First-principles data

With one-shot HSE06 on r2SCAN+rVV10 orbitals and geometries, we obtain for a free-standing (100) film of 2 cation layers cut from polar orthorhombic (Pca21) ZrO2 (polar axis c, in-plane lattice relaxed, with areas as cut, bare) (remark: not checked against measurements; the film left that phase as it relaxed, and what it became depends on the search) a surface excess energy per unit area relative to the parent crystal, averaged over both sides of 0.632 J/m² and an E − E(bulk monoclinic P21/c) of 569.6 meV per cation.
With r2SCAN+rVV10, we obtain for an isolated slab with 5 metal-atom layers built from bulk ferroelectric Pca21 HfO<sub>2</sub> in the (111) orientation (polar axis c, with 4 × (O replaced by NH) on each face per 45 Å² cell) (remark: not checked against measurements; includes the effect of the field from its faces' net charge) an excess energy normalised to surface area, averaged over both sides, taking the crystal and free NH<sub>3</sub> and H<sub>2</sub>O at 0 K as zero of 3.353 J/m², a relative energy ΔE with the bulk m-phase (P21/c) and isolated NH<sub>3</sub> and H<sub>2</sub>O at 0 K as reference states of 984.7 meV per cation and a ΔE<sub>rxn</sub> of the bare slab with NH<sub>3</sub>, evolving H<sub>2</sub>O, per O exchanged for NH (negative if exothermic) of 1.114 eV.
With HSE06 on r2SCAN+rVV10 geometries, we obtain for an isolated slab with 8 metal-atom layers built from bulk ferroelectric Pca21 Hf<sub>0.5</sub>Zr<sub>0.5</sub>O<sub>2</sub> in the (100) orientation (polar axis c, Hf and Zr in alternate planes, in-plane lattice relaxed, with areas as cut, bare, faces named by its polarization as cut) (remark: not checked against measurements; the film left that phase as it relaxed, and what it became depends on the search) a surface excess energy per unit area relative to the parent crystal, averaged over both sides of 1.112 J/m², an E − E(bulk monoclinic P21/c) of 287.7 meV per cation and a ΔE<sub>vac</sub> (P+ surface minus P− surface) of 0.00 eV.